Simulation summary

Sc2Mo in Cmcm, no. 63; r2SCAN meta-GGA; spin polarization P of the electric current (P < 0 for minority spin) 0.00 %; ħω_p (minimum over directions) 1.72 eV; ω_p (maximum over directions) 2.61 eV; bulk resistivity times mean free path, ρ_0λ 21.1 10⁻¹⁶ Ω m²; minimum ρλ over the transport axes 16.5 10⁻¹⁶ Ω m²; product of bulk resistivity and mean free path along the least favourable axis 31.6 10⁻¹⁶ Ω m²
Li3AuTl2 in P4/mmm, no. 123; r2SCAN meta-GGA; spin polarization P of the electric current (P < 0 for minority spin) 0.00 %; ħω_p (minimum over directions) 6.84 eV; ω_p (maximum over directions) 7.67 eV; bulk resistivity times mean free path, ρ_0λ 11.0 10⁻¹⁶ Ω m²; minimum ρλ over the transport axes 10.5 10⁻¹⁶ Ω m²; product of bulk resistivity and mean free path along the least favourable axis 12.4 10⁻¹⁶ Ω m²
Ba4O3 in R-3m, no. 166; r2SCAN meta-GGA; spin polarization P of the electric current (P < 0 for minority spin) 0.00 %; ħω_p (minimum over directions) 1.66 eV; ω_p (maximum over directions) 2.67 eV; bulk resistivity times mean free path, ρ_0λ 33.7 10⁻¹⁶ Ω m²; minimum ρλ over the transport axes 27.7 10⁻¹⁶ Ω m²; product of bulk resistivity and mean free path along the least favourable axis 59.1 10⁻¹⁶ Ω m²
ScZrN2 in P4/mmm; r2SCAN meta-GGA; spin polarization P of the electric current (P < 0 for minority spin) 0.00 %; ħω_p (minimum over directions) 6.50 eV; ω_p (maximum over directions) 6.55 eV; bulk resistivity times mean free path, ρ_0λ 11.1 10⁻¹⁶ Ω m²; minimum ρλ over the transport axes 11.0 10⁻¹⁶ Ω m²; product of bulk resistivity and mean free path along the least favourable axis 11.2 10⁻¹⁶ Ω m²